InGaZnO₄ (amorphous, low density, 4.75 g/cm³), O atom (bonded to 2 In and 1 Ga; 2.42 Å from the defect) at interstitial H (charge +1; as a hydroxyl; nearest metals Zn at 2.6 Å, In at 2.6 Å, In at 2.7 Å, Ga at 3.3 Å and Ga at 3.6 Å)
functional: HSE06 on r2SCAN geometries
remark: such values missed their lab check; a learned potential made the glass; includes a lasting rearrangement of the glass
quadrupole coupling C_Q of ¹⁷O: 3.89 MHz